First-principles data

| compound | symmetry | system | theory | remark | engineering shear strain at the peak stress [%] |
|---|---|---|---|---|---|
| Ni2Si | #62 | Co2Si-type structure, axes b < a < c, in shear on (101) along [010], other stresses relaxed | r2SCAN | not checked against measurements | 17.5 |
| NiGe | #62 | MnP-type structure, axes b < a < c, in shear on (010) along [001], other stresses relaxed | r2SCAN | not checked against measurements | 8.8 |
| PtAl2 | #225 | fluorite-type structure, in shear on (111) along [11-2], other stresses relaxed | r2SCAN | not checked against measurements; in r2SCAN an instability sets in before the peak | 33 |
| BeTe | #216 | in shear on (111) along [1-10], other stresses relaxed | RPBE | not checked against measurements | 36.8 |